DFT results

BaMgAu2V2O8 (space group P-3), on the lattice of BaMgAg2V2O8
functional: PET-OMAD-S (machine-learned potential)
lowest ω$_{opt}$(Γ) (< 0 if imaginary): -45.15 cm⁻¹

Hf5Zn (space group P-62m)
functional: r2SCAN
lowest ω$_{opt}$(Γ) (< 0 if imaginary): 69.33 cm⁻¹

Ti2VC2 (space group R-3m)
functional: HSE06
lowest ω$_{opt}$(Γ) (< 0 if imaginary): 147.4 cm⁻¹

Ag3AsS2Te2 (space group C2)
functional: r2SCAN
lowest ω$_{opt}$(Γ) (< 0 if imaginary): 32.68 cm⁻¹

ordered InP$_{0.5}$As$_{0.25}$Sb$_{0.25}$ (space group P3m1, No. 156), P = 4 GPa
functional: vdW-DF2
lowest ω$_{opt}$(Γ) (< 0 if imaginary): 20.77 cm⁻¹

La2SSeH2 (space group P-3m1)
functional: r2SCAN
lowest ω$_{opt}$(Γ) (< 0 if imaginary): 93.88 cm⁻¹
⟨ε$_∞$⟩: 6.963
mean long-wavelength refractive index: 2.639
linear birefringence (e-ray index minus o-ray index): -0.052

H2SO4 (space group C2/c), at 3 GPa
functional: r2SCAN+D3(BJ)
lowest ω$_{opt}$(Γ) (< 0 if imaginary): 55.63 cm⁻¹

NbCu$_2$ (space group I4/mmm, No. 139)
functional: HSEsol
lowest ω$_{opt}$(Γ) (< 0 if imaginary): 157.7 cm⁻¹